CsGaTe2 [#2] / r²SCAN / longitudinal speed of sound in a polycrystal 1.923 km/s / transverse speed of sound in a polycrystal 0.938 km/s / elastic Debye temperature 89.93 K
In2GaAlSb3As [P1] / GGA-PBEsol / longitudinal speed of sound in a polycrystal 3.991 km/s / transverse speed of sound in a polycrystal 2.213 km/s / elastic Debye temperature 236.6 K
MnCoNiZn [#216] / HSE (remark: doubtful) / longitudinal speed of sound in a polycrystal 4.913 km/s / transverse speed of sound in a polycrystal 2.758 km/s / elastic Debye temperature 390.2 K
Tl4As3Bi [#215] / PET-OMAD-S (machine-learned potential) / longitudinal speed of sound in a polycrystal 2.727 km/s / transverse speed of sound in a polycrystal 1.343 km/s / elastic Debye temperature 140.5 K
Ca2CoNi2 [C2/m] / GGA-PBEsol (remark: not the ground state) / longitudinal speed of sound in a polycrystal 5.039 km/s / transverse speed of sound in a polycrystal 2.768 km/s / elastic Debye temperature 355.1 K
MgTiF6 [Fm-3m] / PET-MAD-S 1.6 (machine-learned potential) / longitudinal speed of sound in a polycrystal 7.160 km/s / transverse speed of sound in a polycrystal 4.008 km/s / elastic Debye temperature 548.3 K
Na4Ag2Br3Cl3 [Amm2] / GGA-PBEsol / longitudinal speed of sound in a polycrystal 3.486 km/s / transverse speed of sound in a polycrystal 1.792 km/s / elastic Debye temperature 210.1 K
LiHfIrSi [#216] / PET-OMat-S (machine-learned potential) / longitudinal speed of sound in a polycrystal 4.810 km/s / transverse speed of sound in a polycrystal 2.584 km/s / elastic Debye temperature 350.5 K
sodium zinc antimonide (NaZnSb) [#216] / MACE-MPA-0 (machine-learned potential) / longitudinal speed of sound in a polycrystal 2.972 km/s / transverse speed of sound in a polycrystal 1.160 km/s / elastic Debye temperature 133.0 K
Ca2Ga3Si [#8] / GGA-PBEsol / longitudinal speed of sound in a polycrystal 4.791 km/s / transverse speed of sound in a polycrystal 2.731 km/s / elastic Debye temperature 331.9 K
TaGeAs [#153] / HSE / longitudinal speed of sound in a polycrystal 4.940 km/s / transverse speed of sound in a polycrystal 2.746 km/s / elastic Debye temperature 359.4 K
BaCaP2As2 [#2] / r²SCAN / longitudinal speed of sound in a polycrystal 4.303 km/s / transverse speed of sound in a polycrystal 2.389 km/s / elastic Debye temperature 270.2 K
CdLa3O [Pm-3m] / HSE12s / longitudinal speed of sound in a polycrystal 4.065 km/s / transverse speed of sound in a polycrystal 2.326 km/s / elastic Debye temperature 258.1 K
Ba2AlBiO6 [#225] / MACE-MPA-0 (machine-learned potential) / longitudinal speed of sound in a polycrystal 5.456 km/s / transverse speed of sound in a polycrystal 3.087 km/s / elastic Debye temperature 423.1 K
CoIr7 [#225] / PET-OMat-S (machine-learned potential) / longitudinal speed of sound in a polycrystal 5.153 km/s / transverse speed of sound in a polycrystal 3.042 km/s / elastic Debye temperature 414.9 K
Ca2AgAu5Ga4 [Immm] / GGA-PBEsol / longitudinal speed of sound in a polycrystal 3.640 km/s / transverse speed of sound in a polycrystal 1.782 km/s / elastic Debye temperature 223.2 K
YScV2O8 [#119] / SG4 / longitudinal speed of sound in a polycrystal 7.242 km/s / transverse speed of sound in a polycrystal 3.568 km/s / elastic Debye temperature 514.9 K
Sr2Ru4Si2AsP [#38] / GGA-PBEsol (remark: doubtful: it relaxed to a cell whose proportions differ from the given one's by over 8%) / longitudinal speed of sound in a polycrystal 5.252 km/s / transverse speed of sound in a polycrystal 3.218 km/s / elastic Debye temperature 405.7 K
TaZrSi [#69] / GGA-PBEsol (remark: doubtful: it relaxed to a cell whose proportions differ from the given one's by over 8%) / longitudinal speed of sound in a polycrystal 5.862 km/s / transverse speed of sound in a polycrystal 3.492 km/s / elastic Debye temperature 447.0 K
La2Co4SiGe3 [#38] / GGA-PBEsol (remark: doubtful: it relaxed to a cell whose proportions differ from the given one's by over 8%) / longitudinal speed of sound in a polycrystal 5.307 km/s / transverse speed of sound in a polycrystal 3.001 km/s / elastic Debye temperature 391.8 K
FePb2 [#69] / GGA-PBEsol / longitudinal speed of sound in a polycrystal 3.130 km/s / transverse speed of sound in a polycrystal 1.786 km/s / elastic Debye temperature 214.0 K
MgScAuCu [#216] / MACE-MPA-0 (machine-learned potential) / longitudinal speed of sound in a polycrystal 3.897 km/s / transverse speed of sound in a polycrystal 2.065 km/s / elastic Debye temperature 263.3 K
BaSrYAsO6 [#216] / MACE-MPA-0 (machine-learned potential) / longitudinal speed of sound in a polycrystal 6.198 km/s / transverse speed of sound in a polycrystal 3.396 km/s / elastic Debye temperature 469.1 K
Fe6Al3VSi2 [#65] / GGA-PBEsol / longitudinal speed of sound in a polycrystal 7.918 km/s / transverse speed of sound in a polycrystal 4.586 km/s / elastic Debye temperature 683.0 K
GaTaO4 [F-43m] / MACE-MPA-0 (machine-learned potential) / longitudinal speed of sound in a polycrystal 5.485 km/s / transverse speed of sound in a polycrystal 2.215 km/s / elastic Debye temperature 253.0 K
Pb3P4 [#215] / GGA-PBEsol / longitudinal speed of sound in a polycrystal 2.525 km/s / transverse speed of sound in a polycrystal 1.576 km/s / elastic Debye temperature 175.2 K
Sc3BSn [#221] / PET-OMAD-S (machine-learned potential) / longitudinal speed of sound in a polycrystal 6.238 km/s / transverse speed of sound in a polycrystal 3.898 km/s / elastic Debye temperature 475.1 K
Ca4Ni3PtGa2 [#8] / GGA-PBEsol / longitudinal speed of sound in a polycrystal 4.461 km/s / transverse speed of sound in a polycrystal 2.405 km/s / elastic Debye temperature 298.4 K
Li3AsSe4 [#215] / GGA-PBEsol / longitudinal speed of sound in a polycrystal 3.267 km/s / transverse speed of sound in a polycrystal 1.582 km/s / elastic Debye temperature 184.8 K
TiWAl [#63] / GGA-PBEsol / longitudinal speed of sound in a polycrystal 5.419 km/s / transverse speed of sound in a polycrystal 2.819 km/s / elastic Debye temperature 377.4 K
LaYSbSe [P2/m] / HSE / longitudinal speed of sound in a polycrystal 4.389 km/s / transverse speed of sound in a polycrystal 2.500 km/s / elastic Debye temperature 268.7 K
rock-salt scandium(III) nitride [#225] / PET-OMAD-S (machine-learned potential) / longitudinal speed of sound in a polycrystal 9.687 km/s / transverse speed of sound in a polycrystal 6.107 km/s / elastic Debye temperature 896.1 K [expt.: Debye temperature = 721 K]